Calculated properties

crystal, symmetry, case, functional, remark, result
CrTi2Ge2 (chromium titanium germanide), "P4/mbm, tetragonal", "tantalum replacing titanium (TaTi), 1-in-12 replacement", DFT-r2SCAN, -, energy of substitution 0.72 eV
Y2PdAuAl4, Amm2, "neutral Y-on-Al antisite (5-fold site), 32-atom cell, from the pure elements", DFT-PBEsol, -, formation energy 1.64 eV
Sr2AuBiO6 (strontium gold bismuth oxide), "C2/m, monoclinic", "neutral vacant gold site (VAu), supercell size: 50 atoms", r²SCAN+D3(BJ)-ATM, -, net spin magnetization integrated over the cell 3 Bohr magnetons; largest on-site spin moment 0.605 Bohr magnetons
ordered In0.8Ga0.2As0.4Sb0.6(100), "Imm2, orthorhombic", 8.9 Å slab, SCAN+rVV10, -, IP 4.75 eV
intermetallic BaNiGa2(001), "Cmcm, orthorhombic", 10.6 Å slab, DFT-r2SCAN, -, E_surf 0.88 J/m^2
intermetallic V2CoNi5, "I4/mmm, tetragonal", -, DFT-r2SCAN, doubtful, density of states within about 0.4 eV of the Fermi energy 0.830 states/eV per atom; spin polarization near the Fermi level 69.24 %; largest on-site spin moment 1.181 Bohr magnetons; ΔE_mix vs. Pm-3m VCo3 and Pm-3m VNi3 -17.33 meV/atom
antiperovskite Ca3TlN, -, -, HSE03, -, density of states within about 0.4 eV of the Fermi energy 0.577 states/eV per atom
V2GaSi3 (vanadium gallium silicide), "Fdd2, orthorhombic", -, DFT-r2SCAN, -, cell volume per atom 15.1 Å³ per atom
Mg2Sn2GeO8, C2/m, -, DFT (LDA), doubtful: it includes the strain energy of another functional's geometry, E_f -2.20 eV atom⁻¹
CaPtGe (calcium platinum germanide), "P31m, trigonal", "neutral calcium-on-platinum antisite defect (CaPt) (next to 6 Ca and 3 Ge), supercell size: 27 atoms", r²SCAN+SOC, -, density of states within about 0.4 eV of the Fermi energy 0.395 states/eV per atom
CuAlSe2 (copper aluminum selenide), "P4_2/m, tetragonal", "(101) surface plane, 16.7 Å slab", DFT-PBEsol, -, electron affinity (EA) 3.77 eV
Sn, P63/mmc, "(0001) surface, 3.8 Å film, hydrogen-capped", WC, -, electron affinity (EA) 4.30 eV